CClBr⁺ formation from gaseous CHClBr⁺ by neutral loss of H | ωB97M-V//ωB97X-D3(BJ) (remark: not checked against measurements) | fragmentation energy at 0 K 4.53 eV
gas-phase reaction MoCl₂I⁻ → MoCl₂ + I⁻ | ωB97M-V//ωB97X-D3(BJ) (remark: not checked against measurements) | fragmentation energy at 0 K 2.31 eV
gas-phase dissociation AlCl3(C2H4)⁺ (in loosely held pieces) → AlCl2(C2H4) + Cl⁺ | ωB97M-V//ωB97X-D3(BJ) (remark: not checked against measurements; DFT may falsely share the charge between the ion's pieces) | fragmentation energy at 0 K 7.35 eV
gas-phase dissociation HfCl2(NEtMe)⁺ (rearranged) → HfCl2⁺ + NEtMe | ωB97M-V//ωB97X-D3(BJ) (remark: not checked against measurements) | fragmentation energy at 0 K 5.17 eV
gas-phase dissociation AlMe(OMe)2⁻ → AlMe(OMe)⁻ + OCH3 | ωB97M-V//ωB97X-D3(BJ) (remark: not checked against measurements; the ion is at best metastable) | fragmentation energy at 0 K 3.63 eV
the gas-phase dissociation CI3⁻ → CI2 + I⁻ | ωB97M-V//ωB97X-D3(BJ) (remark: not checked against measurements) | fragmentation energy at 0 K 1.32 eV
loss of NH₂⁺ from gaseous SiH₂(NH₂)⁺ to leave neutral SiH₂ | ωB97M-V//ωB97X-D3(BJ) (remark: not checked against measurements) | fragmentation energy at 0 K 7.88 eV
the gas-phase dissociation (CF3)2CHOH⁺ → CF3CHOH⁺ + CF3, parent molecule: hexafluoroisopropanol | ωB97M-V//ωB97X-D3(BJ) (remark: not checked against measurements) | fragmentation energy at 0 K 0.67 eV
Ta(OH)₂⁺ formation from gaseous TaO(OH)₂⁺ by neutral loss of O | ωB97M-V//ωB97X-D3(BJ) (remark: not checked against measurements; a ground state's spin is unsure) | fragmentation energy at 0 K 6.94 eV
cleavage of free MoCl₃Br⁺ into MoCl₃ and Br with the charge retained on the Br fragment | ωB97M-V//ωB97X-D3(BJ) (remark: not checked against measurements) | fragmentation energy at 0 K 5.45 eV
gas-phase reaction NbOCl₂⁻ → NbOCl + Cl⁻ | ωB97M-V//ωB97X-D3(BJ) (remark: not checked against measurements; a ground state's spin is unsure) | fragmentation energy at 0 K 3.39 eV
the gas-phase dissociation InOBr⁻ → InBr + O⁻ | ωB97M-V//ωB97X-D3(BJ) (remark: not checked against measurements) | fragmentation energy at 0 K 2.79 eV
the gas-phase dissociation SnH2(OMe)2⁻ → SnH2(OMe) + OCH3⁻ | ωB97M-V//ωB97X-D3(BJ) (remark: not checked against measurements) | fragmentation energy at 0 K 2.22 eV
gas-phase dissociation Mg(SMe)2⁻ → Mg(SMe)⁻ + SMe | ωB97M-V//ωB97X-D3(BJ) (remark: not checked against measurements) | fragmentation energy at 0 K 2.59 eV
GeCl₂⁺ formation from gaseous GeCl₂I⁺ by neutral loss of I | ωB97M-V//ωB97X-D3(BJ) (remark: not checked against measurements) | fragmentation energy at 0 K 2.62 eV
the gas-phase dissociation ZrClBr2⁺ → ZrBr2⁺ + Cl | ωB97M-V//ωB97X-D3(BJ) (remark: not checked against measurements) | fragmentation energy at 0 K 4.59 eV